Simulation summary

GaAgZr [P-6m2, No. 187]; r2SCAN; density 8.142 g/cm³; mean distance to the nearest neighbour 2.737 Å; lattice constant a 4.486 Å; lattice constant c 3.146 Å; mean distance from the Ga site to its 3 nearest neighbours 2.590 Å
TaInPb2O6 [P4/mmm, No. 123]; HSE06; density 9.700 g/cm³; mean distance to the nearest neighbour 2.151 Å; lattice constant a 4.081 Å; lattice constant c 8.286 Å; mean distance from the In site to its 6 nearest neighbours 2.094 Å